DFT results

At the HSE06 hybrid DFT level, AsCdNa (No. 62) shows a calculated band gap of 0.3 eV.
According to r2SCAN meta-GGA, anti-La2O3-type Mg3N2 has a ΔHf of -0.8 eV/atom. Experimentally, Mg3N2 (Ia-3) has a formation enthalpy of -461.08 kJ/mol, or -0.95575 eV/atom (298 K).
According to r2SCAN+rVV10, YOTeI (P4/nmm) has a volumetric mass density of 5.60 g/cc, an E_hull (compound itself excluded from the hull) of 38 meV/atom, an E_coh per atom of 5.03 eV/atom and a N(EF) of 0.08 per eV per atom.
According to DFT (PBEsol), ordered Hf0.5Zr0.5C (No. 123) has an electrical resistivity anisotropy ratio (max/min) of 1.02, a phonon-limited electrical resistivity at 300 K in the lowest-resistivity direction of 15.37 μΩ cm and a 300 K nanowire resistivity for a square cross section 8 nm on a side of 42.3 μΩ cm.
At the r2SCAN meta-GGA level, FeNiSb2 (P-3m1) shows a transport spin polarization (negative if minority spins dominate) of 0.0 %, a lowest plasma frequency ωp along any direction of 4.14 eV, a max. eigenvalue of the ωp tensor of 4.79 eV, a resistivity scaling figure of merit ρ0 × λ of 12.0 10⁻¹⁶ Ω m², a minimum ρλ over the transport axes of 11.1 10⁻¹⁶ Ω m² and a (ρλ)_max (worst axis) of 14.2 10⁻¹⁶ Ω m².
According to HSE06 hybrid DFT, As2GeS (No. 31) has a calculated band gap of 0.9 eV.
According to a learned potential, at 300 K with vibrations, on a structure that the potential relaxed and DFT didn't, LaCrF6 (R-3) has a MLIP atomic volume at 300 K with phonon contributions of 11.83 A^3/atom.
According to r2SCAN+rVV10, cubic CsSnBr3 (Pm-3m) has a conduction-band effective mass of 0.26 m_e.